Simulation summary

At the r²SCAN+rVV10 level, O substituting for S (next to 6 Sr) in Sr4PbS5 in I4/mmm (1 in 25) shows an energy of substitution of 0.01 eV.
According to DFT-PBEsol, As substituting for Co in cubic Mn2CoAl in F-43m (1 of 8 replaced) (remark: doubtful) has an energy of substitution of 2.07 eV.
At the MACE-MPA-0 (machine-learned potential) level, Sb substituting for Al in tetragonal Pt3Al in I4/mcm (1 of 8 replaced) shows an energy of substitution of 1.94 eV.
According to r²SCAN+SOC, Au substituting for Pt (next to 2 Ga, 8 Pt and 2 Ti) in tetragonal TiPt6Ga in P4/mmm (1 of 24 replaced) (remark: doubtful: it includes the strain energy of another functional's geometry) has an energy of substitution of 0.64 eV.
According to DFT (r2SCAN), Co substituting for Cu in wurtz-stannite MgCu2SiSe4 (1 of 8 replaced) has an energy of substitution of 0.64 eV.
According to hybrid DFT (HSE06), O substituting for P (3-fold site) in VNiP in P-62m (1 in 9) has an energy of substitution of 2.11 eV.
At the r²SCAN+D3(BJ)-ATM level, B substituting for O (next to 1 Mg and 3 Nb) in trigonal Mg3Nb6O11 in P-3m1 (1 of 22 replaced) (remark: doubtful: it includes the strain energy of another functional's geometry) shows an energy of substitution of 7.34 eV.
According to DFT-PBEsol, Nb substituting for Ge in thortveitite-type Sc2Ge2O7 (1 of 6 replaced) has an energy of substitution of -1.39 eV.
At the mBEEF level, Cd substituting for Ta (3-fold site) in trigonal Ba5Ta4O15 in P-3m1 (1 of 4 replaced) (remark: doubtful: it includes the strain energy of another functional's geometry) shows an energy of substitution of 11.58 eV.
According to rVV10, Ir substituting for Ge in hexagonal GeSb4Te7 in P-3m1 (1 of 4 replaced) has an energy of substitution of 1.06 eV.
At the DFT-PBEsol level, Si substituting for Ge (5-fold site) in monoclinic La3Pd4Ge4 in C2/m (1 of 12 replaced) shows an energy of substitution of -0.25 eV.
According to DFT-PBEsol, Sn substituting for Cu in cubic Pt7Cu in Fm-3m (1 of 4 replaced) (remark: doubtful) has an energy of substitution of -1.06 eV.
According to AM05, P substituting for S (site 4 of 4) in trigonal CdZn5S4Te2 in P3m1 (1 of 16 replaced) (remark: doubtful: it includes the strain energy of another functional's geometry) has an energy of substitution of 2.02 eV.
At the DFT (r2SCAN) level, Hg substituting for In (site 1 of 2) in RbAcIn2Br6 in R3 (1 in 6) shows an energy of substitution of 1.44 eV.
According to DFT (r2SCAN), S substituting for As (6-fold site) in SrCaZnAs2 in Cmc21 (1 in 12) (remark: doubtful) has an energy of substitution of -0.23 eV.
According to DFT (r2SCAN), S substituting for Cl (2-fold site) in tetragonal KMnCl3 in I4/mcm (1 of 24 replaced) has an energy of substitution of 2.78 eV.